First-principles data

krypton–platinum neutral-atom pair in isolation, lowest-energy state found, ratio of the interatomic potential to the unscreened nuclear repulsion / scalar-relativistic r2SCAN (remark: not checked against measurements; lacks spin-orbit coupling, which matters here) / screening function (1.1 Å apart) 0.00390 / screening function (1.2 Å apart) 0.00269 / screening function (1.3 Å apart) 0.00185 / screening function (1.4 Å apart) 0.00126 / screening function (1.5 Å apart) 0.000844 / screening function (1.6 Å apart) 0.000552
silicon–krypton neutral-atom pair in isolation, lowest-energy state found, ratio of the interatomic potential to the unscreened nuclear repulsion / scalar-relativistic r2SCAN (remark: not checked against measurements) / screening function (0.2 Å apart) 0.262 / screening function (0.25 Å apart) 0.204 / screening function (0.3 Å apart) 0.159 / screening function (0.35 Å apart) 0.126 / screening function (0.4 Å apart) 0.103 / screening function (0.45 Å apart) 0.0860